compound, symmetry, case, functional, remark, result
gas-phase reaction SnH3(OH) → SnH2(OH) + H, -, -, ωB97M(2)//PBE0-D3(BJ), -, bond dissociation enthalpy (BDE) at 298 K 312.5 kJ/mol
orthorhombic ZrAl, "Cmcm, orthorhombic", 0.2 atomic percent excess aluminum, PBEsol + transition-state theory with r2SCAN vibrations, the same calculation in r2SCAN missed its lab check on diffusion in compounds; a lower path may exist, "Arrhenius activation energy of the c-axis mass-transport diffusion coefficient of Al (not the tracer coefficient) at 300 °C 3.15 eV; lg D of Al parallel to c at 100 °C, mass-transport diffusivity rather than tracer diffusivity, D in cm² s⁻¹ -44.3; lg D of Al parallel to c at 300 °C, mass-transport diffusivity rather than tracer diffusivity, D in cm² s⁻¹ -29.5; lg D of Al parallel to c at 400 °C, mass-transport diffusivity rather than tracer diffusivity, D in cm² s⁻¹ -25.4"